Simulation summary

According to LAK ΔSCF on r2SCAN geometries, a Zn atom (neighbours O at 1.94, 1.96 and 1.98 Å; H at 1.64 Å; nearest metal Zn at 2.85 Å; 1.64 Å from the defect) at interstitial H (charge -1; as H on metal; nearest metals Zn at 1.6 Å, In at 2.1 Å, Zn at 2.1 Å, Ga at 3.0 Å and In at 3.2 Å) in InGaZnO4 (amorphous, low density, 4.75 g/cm³) (remark: not checked against measurements; a learned potential made the glass; usually not the lowest form at this charge; without the cell's charged background, about 0.2 eV higher per unit of positive charge) has a Zn 2p XPS binding energy shift vs. the mean over Zn atoms in the defect-free film of -0.30 eV.